interstitial H in amorphous In-Mg oxide (In:Mg = 5:1), 145-atom sample no. 1, Fermi level at the conduction band minimum, against ½H2
functional: HSE06
remark: a learned potential made the glass; not checked against measurements
formation energy at the most stable site (charge +1): -1.43 eV
formation energy at the most stable site (charge -1, counting only the hydride at -1): 0.99 eV
formation energy at the most stable site (charge -1, as a hydroxyl beside two trapped electrons): 0.50 eV

hydrogen interstitial (H_i) in amorphous In-Si oxide with In:Si = 14:1, mean over samples, Fermi level at the conduction band minimum, against ½H2
functional: HISS
remark: a learned potential made the glass; not checked against measurements
formation energy at the most stable site (charge +1): -1.26 eV
formation energy at the most stable site (charge -1, counting only the hydride at -1): 0.70 eV

interstitial H in a non-crystalline In-W-Zn mixed oxide (In:W:Zn = 3:1:2 by moles of metal), 155-atom sample no. 6, Fermi level at the conduction band minimum, against ½H2
functional: HSE06 (relaxed in HSE06)
remark: a learned potential made the glass; not checked against measurements; includes a lasting rearrangement of the glass
formation energy at the most stable site (charge -1, as a hydroxyl beside two trapped electrons): -1.23 eV

interstitial H in a non-crystalline In-Sn-Zn mixed oxide (In:Sn:Zn = 1:1:1 by moles of metal), mean over samples, Fermi level at the conduction band minimum, against ½H2
functional: HISS
remark: a learned potential made the glass; not checked against measurements
formation energy at the most stable site (charge +1): -1.27 eV
formation energy at the most stable site (charge -1, counting only the hydride at -1): 0.54 eV